- SbTe4 (space group R-3m, no. 166): r²SCAN RMS Fermi velocity vF,rms 11.47 10⁵ m/s, a-axis plasma frequency 7.82 eV, plasma frequency along the b axis 7.82 eV, ωp (E ∥ c) 6.73 eV
- InSn2As2 (space group R-3m, no. 166): r²SCAN RMS Fermi velocity vF,rms 9.38 10⁵ m/s, a-axis plasma frequency 5.54 eV, plasma frequency along the b axis 5.54 eV, ωp (E ∥ c) 4.09 eV
- Ti6In2N (space group I4/mmm, no. 139): r²SCAN RMS Fermi velocity vF,rms 2.34 10⁵ m/s, a-axis plasma frequency 2.17 eV, plasma frequency along the b axis 2.17 eV, ωp (E ∥ c) 2.13 eV
- 1T-iridium ditelluride: r²SCAN RMS Fermi velocity vF,rms 6.42 10⁵ m/s, a-axis plasma frequency 5.46 eV, plasma frequency along the b axis 5.46 eV, ωp (E ∥ c) 4.00 eV
- LaFe4P12 (space group Im-3): r²SCAN RMS Fermi velocity vF,rms 1.71 10⁵ m/s
- Ta2O3F3 (space group C2/c): r²SCAN RMS Fermi velocity vF,rms 4.30 10⁵ m/s
- Sb2Te5 (space group R-3m, no. 166): r²SCAN RMS Fermi velocity vF,rms 10.92 10⁵ m/s, a-axis plasma frequency 7.12 eV, plasma frequency along the b axis 7.12 eV, ωp (E ∥ c) 10.19 eV
- As3Se2 (space group R-3m): r²SCAN RMS Fermi velocity vF,rms 6.85 10⁵ m/s, a-axis plasma frequency 5.24 eV, plasma frequency along the b axis 5.24 eV, ωp (E ∥ c) 4.41 eV
- ScZrTe3 (space group Imm2, no. 44): r²SCAN RMS Fermi velocity vF,rms 4.87 10⁵ m/s, a-axis plasma frequency 3.69 eV, plasma frequency along the b axis 3.32 eV, ωp (E ∥ c) 2.08 eV
- Ta2NbB2 (space group P4/mbm, no. 127): r²SCAN RMS Fermi velocity vF,rms 6.64 10⁵ m/s, a-axis plasma frequency 4.32 eV, plasma frequency along the b axis 4.32 eV, ωp (E ∥ c) 5.39 eV
- Ni5Si3 (space group C2/c, no. 15): r²SCAN RMS Fermi velocity vF,rms 3.36 10⁵ m/s, a-axis plasma frequency 3.63 eV, plasma frequency along the b axis 3.60 eV, ωp (E ∥ c) 3.54 eV
- In6Sn5 (space group I4/mmm, no. 139): r²SCAN RMS Fermi velocity vF,rms 12.87 10⁵ m/s, a-axis plasma frequency 9.31 eV, plasma frequency along the b axis 9.31 eV, ωp (E ∥ c) 7.05 eV
- HfGe (space group Cmcm, no. 63): r²SCAN RMS Fermi velocity vF,rms 5.78 10⁵ m/s, a-axis plasma frequency 3.82 eV, plasma frequency along the b axis 3.39 eV, ωp (E ∥ c) 4.07 eV
- Sn4Sb3 (space group R-3m): r²SCAN RMS Fermi velocity vF,rms 10.69 10⁵ m/s, a-axis plasma frequency 6.16 eV, plasma frequency along the b axis 6.16 eV, ωp (E ∥ c) 4.21 eV
- Sc3S4 (space group C2/m): r²SCAN RMS Fermi velocity vF,rms 4.98 10⁵ m/s, a-axis plasma frequency 2.78 eV, plasma frequency along the b axis 3.63 eV, ωp (E ∥ c) 2.93 eV
- Ni3SeS2 (space group Imm2, no. 44): r²SCAN RMS Fermi velocity vF,rms 3.51 10⁵ m/s, a-axis plasma frequency 5.04 eV, plasma frequency along the b axis 2.57 eV, ωp (E ∥ c) 3.68 eV